Computed values

* zinc-blende GaSb (F-43m), Ag substituting for Ga, 1 in 16: DFT (PBEsol) theoretical highest occupied to lowest unoccupied eigenvalue gap 0.000 eV
* V12Ga3Sn (Pmmm): r2SCAN+SOC DOS near EF (about ±0.4 eV) 1.286 states/eV per atom
* Br6GaRb (P1), Br-site S (SBr) (site 3 of 6), 1 in every 18 substituted: DFT-LDA (remark: doubtful: it includes the strain energy of another functional's geometry) substitutional energy 2.55 eV
* V4ZnC2S (P-6m2): DFT (PBEsol) compression modulus 188 GPa